DFT results

crystal & space group & case & method & remark & result \\
\hline
LuHCl & R$\bar{3}$m & r2SCAN-optimized geometry & HSE06 + Boltzmann transport with a constant mean free path & the same calculation in r2SCAN missed its lab check; without dispersion, so weakly bound layers or chains may lie too far apart; a component's sign depends on the scattering that is assumed; so anisotropic that a polycrystal's value can lie far from the mean & ordinary weak-field Hall coefficient at 295 K (negative if electron-like) (field along a) -100 ×10⁻¹⁰ m³/C; ordinary weak-field Hall coefficient at 295 K (negative if electron-like) (field along c) -29.5 ×10⁻¹⁰ m³/C; ordinary weak-field Hall coefficient at 295 K (negative if electron-like) (averaged over directions) -76.6 ×10⁻¹⁰ m³/C \\
AlB2-type HfB2 & P6/mmm & - & PBEsol + Boltzmann transport with electron-phonon scattering & the same calculation in r2SCAN missed its lab check on Hall coefficients for a constant mean free path & ordinary weak-field Hall coefficient at 295 K (negative if electron-like) (field along a) -21.6 ×10⁻¹⁰ m³/C; ordinary weak-field Hall coefficient at 295 K (negative if electron-like) (field along c) -12.1 ×10⁻¹⁰ m³/C; ordinary weak-field Hall coefficient at 295 K (negative if electron-like) (averaged over directions) -18.4 ×10⁻¹⁰ m³/C; phonon-limited Hall mobility at 295 K (from the means over directions) 400 cm²/(V s) \\
In$_{4}$PbBi$_{3}$ & I4/mcm & r2SCAN-optimized geometry & HSE06 + Boltzmann transport with a constant mean free path & the same calculation in r2SCAN missed its lab check; without dispersion, so weakly bound layers or chains may lie too far apart; so anisotropic that a polycrystal's value can lie far from the mean & ordinary weak-field Hall coefficient at 295 K (negative if electron-like) (field along a) 12.6 ×10⁻¹⁰ m³/C; ordinary weak-field Hall coefficient at 295 K (negative if electron-like) (field along c) 3.81 ×10⁻¹⁰ m³/C; ordinary weak-field Hall coefficient at 295 K (negative if electron-like) (averaged over directions) 9.70 ×10⁻¹⁰ m³/C \\
NaCl-type scandium bismuthide & - & r2SCAN-optimized geometry & r²SCAN + Boltzmann transport with a constant relaxation time & this method missed its lab check on Hall coefficients for a constant mean free path; without dispersion, so weakly bound layers or chains may lie too far apart; the mean Hall coefficient's sign depends on the scattering that is assumed & ordinary weak-field Hall coefficient at 295 K (negative if electron-like) 15.9 ×10⁻¹⁰ m³/C \\
Hf3Au2Al & Fd-3m & r2SCAN structure & LAK + Boltzmann transport with a constant mean free path & the same calculation in r2SCAN missed its lab check & ordinary weak-field Hall coefficient at 295 K (negative if electron-like) -0.141 ×10⁻¹⁰ m³/C \\
LuAgSn & P-62m & r2SCAN structure & HSE06 + Boltzmann transport with a constant mean free path & the same calculation in r2SCAN missed its lab check; so anisotropic that a polycrystal's value can lie far from the mean & ordinary weak-field Hall coefficient at 295 K (negative if electron-like) (field along a) -32.1 ×10⁻¹⁰ m³/C; ordinary weak-field Hall coefficient at 295 K (negative if electron-like) (field along c) 56.3 ×10⁻¹⁰ m³/C; ordinary weak-field Hall coefficient at 295 K (negative if electron-like) (averaged over directions) -2.65 ×10⁻¹⁰ m³/C \\
Hf$_{3}$Ge$_{2}$ & P4/mbm & r2SCAN-optimized geometry & LAK + Boltzmann transport with a constant mean free path & the same calculation in r2SCAN missed its lab check; a component's sign depends on the scattering that is assumed & ordinary weak-field Hall coefficient at 295 K (negative if electron-like) (field along a) 0.689 ×10⁻¹⁰ m³/C; ordinary weak-field Hall coefficient at 295 K (negative if electron-like) (field along c) 3.13 ×10⁻¹⁰ m³/C; ordinary weak-field Hall coefficient at 295 K (negative if electron-like) (averaged over directions) 1.50 ×10⁻¹⁰ m³/C \\
gamma''-NbNi$_{3}$ & I4/mmm & - & PBEsol + Boltzmann transport with electron-phonon scattering & the same calculation in r2SCAN missed its lab check on Hall coefficients for a constant mean free path & ordinary weak-field Hall coefficient at 295 K (negative if electron-like) (field along a) 1.62 ×10⁻¹⁰ m³/C; ordinary weak-field Hall coefficient at 295 K (negative if electron-like) (field along c) 2.31 ×10⁻¹⁰ m³/C; ordinary weak-field Hall coefficient at 295 K (negative if electron-like) (averaged over directions) 1.85 ×10⁻¹⁰ m³/C; phonon-limited Hall mobility at 295 K (from the means over directions) 17 cm²/(V s) \\
cubic perovskite SrNbO3 & Pm-3m & r2SCAN structure & PBEsol + Boltzmann transport with a constant relaxation time & the same calculation in r2SCAN missed its lab check on Hall coefficients for a constant mean free path & ordinary weak-field Hall coefficient at 295 K (negative if electron-like) -3.01 ×10⁻¹⁰ m³/C \\
epsilon1-Cu3Ge & Pmmn & r2SCAN structure, axes a < c < b & LAK + Boltzmann transport with a constant relaxation time & the same calculation in r2SCAN missed its lab check on Hall coefficients for a constant mean free path & ordinary weak-field Hall coefficient at 295 K (negative if electron-like) (field along a) 1.40 ×10⁻¹⁰ m³/C; ordinary weak-field Hall coefficient at 295 K (negative if electron-like) (field along b) 0.534 ×10⁻¹⁰ m³/C; ordinary weak-field Hall coefficient at 295 K (negative if electron-like) (field along c) 1.09 ×10⁻¹⁰ m³/C; ordinary weak-field Hall coefficient at 295 K (negative if electron-like) (averaged over directions) 1.01 ×10⁻¹⁰ m³/C \\
Ca2Hg & Pnma & r2SCAN structure, axes b < a < c & r²SCAN + Boltzmann transport with a constant relaxation time & this method missed its lab check on Hall coefficients for a constant mean free path; so anisotropic that a polycrystal's value can lie far from the mean & ordinary weak-field Hall coefficient at 295 K (negative if electron-like) (field along a) -7.70 ×10⁻¹⁰ m³/C; ordinary weak-field Hall coefficient at 295 K (negative if electron-like) (field along b) -12.2 ×10⁻¹⁰ m³/C; ordinary weak-field Hall coefficient at 295 K (negative if electron-like) (field along c) -6.82 ×10⁻¹⁰ m³/C; ordinary weak-field Hall coefficient at 295 K (negative if electron-like) (averaged over directions) -8.89 ×10⁻¹⁰ m³/C \\
Ni3Sn-type ZrNi$_{3}$ & - & r2SCAN-optimized geometry & r²SCAN + Boltzmann transport with a constant relaxation time & this method missed its lab check on Hall coefficients for a constant mean free path; a component's sign depends on the scattering that is assumed; so anisotropic that a polycrystal's value can lie far from the mean & ordinary weak-field Hall coefficient at 295 K (negative if electron-like) (field along a) 17.8 ×10⁻¹⁰ m³/C; ordinary weak-field Hall coefficient at 295 K (negative if electron-like) (field along c) 49.9 ×10⁻¹⁰ m³/C; ordinary weak-field Hall coefficient at 295 K (negative if electron-like) (averaged over directions) 28.5 ×10⁻¹⁰ m³/C \\
CoSn-type NiIn & - & r2SCAN-optimized geometry & r²SCAN + spin-orbit coupling + Boltzmann transport with a constant mean free path & the same calculation in r2SCAN missed its lab check; so anisotropic that a polycrystal's value can lie far from the mean & ordinary weak-field Hall coefficient at 295 K (negative if electron-like) (field along a) 1.33 ×10⁻¹⁰ m³/C; ordinary weak-field Hall coefficient at 295 K (negative if electron-like) (field along c) -15.0 ×10⁻¹⁰ m³/C; ordinary weak-field Hall coefficient at 295 K (negative if electron-like) (averaged over directions) -4.13 ×10⁻¹⁰ m³/C \\
MoNiP$_{8}$ & P$\bar{3}$1c & r2SCAN-optimized geometry & r²SCAN + spin-orbit coupling + Boltzmann transport with a constant mean free path & the same calculation in r2SCAN missed its lab check; the mean Hall coefficient's sign depends on the scattering that is assumed & ordinary weak-field Hall coefficient at 295 K (negative if electron-like) (field along a) 8.13 ×10⁻¹⁰ m³/C; ordinary weak-field Hall coefficient at 295 K (negative if electron-like) (field along c) 17.5 ×10⁻¹⁰ m³/C; ordinary weak-field Hall coefficient at 295 K (negative if electron-like) (averaged over directions) 11.3 ×10⁻¹⁰ m³/C \\
ZrIn$_{2}$ & I4$_{1}$/amd & r2SCAN-optimized geometry & LAK + Boltzmann transport with a constant relaxation time & the same calculation in r2SCAN missed its lab check on Hall coefficients for a constant mean free path; a component's sign depends on the scattering that is assumed & ordinary weak-field Hall coefficient at 295 K (negative if electron-like) (field along a) 2.69 ×10⁻¹⁰ m³/C; ordinary weak-field Hall coefficient at 295 K (negative if electron-like) (field along c) -1.71 ×10⁻¹⁰ m³/C; ordinary weak-field Hall coefficient at 295 K (negative if electron-like) (averaged over directions) 1.22 ×10⁻¹⁰ m³/C \\
Nb6Zn7 & R-3m & r2SCAN structure & LAK + Boltzmann transport with a constant mean free path & the same calculation in r2SCAN missed its lab check & ordinary weak-field Hall coefficient at 295 K (negative if electron-like) (field along a) 5.58 ×10⁻¹⁰ m³/C; ordinary weak-field Hall coefficient at 295 K (negative if electron-like) (field along c) -25.3 ×10⁻¹⁰ m³/C; ordinary weak-field Hall coefficient at 295 K (negative if electron-like) (averaged over directions) -4.70 ×10⁻¹⁰ m³/C \\